First-principles data

HoRh2B2C in I4/mmm was studied in DFT-r2SCAN, where its elastic constant C11 equals 295 GPa, its elastic constant C12 equals 185 GPa, its elastic constant C13 equals 171 GPa, its elastic constant C33 equals 311 GPa, its elastic constant C44 equals 24.4 GPa and its elastic constant C66 equals 151 GPa.
Y6PdSb2 in P-62m was studied in r2SCAN+rVV10, where its elastic constant C11 equals 115 GPa, its elastic constant C12 equals 45.3 GPa, its elastic constant C13 equals 46.1 GPa, its elastic constant C33 equals 98.8 GPa and its elastic constant C44 equals 46.9 GPa.
Fe2Pd8Sn in C2/m was studied in DFT-r2SCAN, where its elastic constant C46 equals 4.1 GPa.
Within DFT-r2SCAN, strontium aluminate in P6_122 is found to have an elastic constant C11 of 172 GPa, an elastic constant C12 of 82.5 GPa, an elastic constant C13 of 54.8 GPa, an elastic constant C33 of 146 GPa and an elastic constant C44 of 43.4 GPa.
Within DFT-r2SCAN, intermetallic Cu2AuZn in I-4m2 is found to have an elastic constant C11 of 173 GPa, an elastic constant C12 of 137 GPa, an elastic constant C13 of 135 GPa, an elastic constant C33 of 179 GPa, an elastic constant C44 of 56.8 GPa and an elastic constant C66 of 64.7 GPa.
Within DFT-r2SCAN, Zr4SnN3 (zirconium tin nitride) in P6_3/mmc is found to have an elastic constant C11 of 330 GPa, an elastic constant C12 of 118 GPa, an elastic constant C13 of 124 GPa, an elastic constant C33 of 312 GPa and an elastic constant C44 of 117 GPa.
MnTeS2 in P2/m was studied in r2SCAN+rVV10, where its elastic constant C44 equals 4.4 GPa, its elastic constant C55 equals 9.6 GPa, its elastic constant C66 equals 34.4 GPa, its elastic constant C15 equals 8.5 GPa, its elastic constant C25 equals -1.9 GPa and its elastic constant C35 equals 1.3 GPa.
Within r2SCAN+rVV10, AlC4N2H4Br3 in C2/c is found to have an elastic constant C44 of 5.1 GPa, an elastic constant C55 of 22.8 GPa, an elastic constant C66 of 7.8 GPa, an elastic constant C15 of 9.7 GPa, an elastic constant C25 of -2.9 GPa and an elastic constant C35 of 25.3 GPa.
Within DFT-r2SCAN, intermetallic La4Pd3Sn in Pmm2 is found to have an elastic constant C44 of 24.2 GPa, an elastic constant C55 of 13.8 GPa and an elastic constant C66 of 28.4 GPa.
Within DFT-r2SCAN, Hf2TiNi2Pt2As4 in Pm is found to have an elastic constant C11 of 215 GPa, an elastic constant C12 of 97.8 GPa, an elastic constant C13 of 93.3 GPa, an elastic constant C22 of 211 GPa, an elastic constant C23 of 105 GPa and an elastic constant C33 of 250 GPa.
Within DFT-r2SCAN, SrLa2PtO5 (strontium lanthanum platinum oxide) in P4/mbm is found to have an elastic constant C11 of 179 GPa, an elastic constant C12 of 96.1 GPa, an elastic constant C13 of 79.2 GPa, an elastic constant C33 of 210 GPa, an elastic constant C44 of 12.7 GPa and an elastic constant C66 of 61.9 GPa.
Ba6Nb2O11 in P1 was studied in DFT-r2SCAN, where its elastic constant C45 equals 2.0 GPa, its elastic constant C46 equals -0.6 GPa and its elastic constant C56 equals -0.2 GPa.
monoclinic GaAlO3 in C2/m was studied in DFT-r2SCAN, where its elastic constant C11 equals 270 GPa, its elastic constant C12 equals 115 GPa, its elastic constant C13 equals 158 GPa, its elastic constant C22 equals 384 GPa, its elastic constant C23 equals 75.2 GPa and its elastic constant C33 equals 402 GPa.
Hf5TaSi4 in P4/m was studied in DFT-r2SCAN, where its elastic constant C11 equals 336 GPa, its elastic constant C12 equals 71.1 GPa, its elastic constant C13 equals 105 GPa, its elastic constant C33 equals 233 GPa, its elastic constant C44 equals 133 GPa and its elastic constant C66 equals 104 GPa.
intermetallic LaMg11Ag in C2/m was studied in DFT-r2SCAN, where its elastic constant C11 equals 85.3 GPa, its elastic constant C12 equals 19.6 GPa, its elastic constant C13 equals 21.3 GPa, its elastic constant C22 equals 83.5 GPa, its elastic constant C23 equals 29.3 GPa and its elastic constant C33 equals 81.8 GPa.
Within DFT-r2SCAN, Y2FeIr4Ge3 (yttrium iron iridium germanide) in P-4m2 is found to have an elastic constant C11 of 231 GPa, an elastic constant C12 of 145 GPa, an elastic constant C13 of 144 GPa, an elastic constant C33 of 246 GPa, an elastic constant C44 of 55.4 GPa and an elastic constant C66 of 75.3 GPa.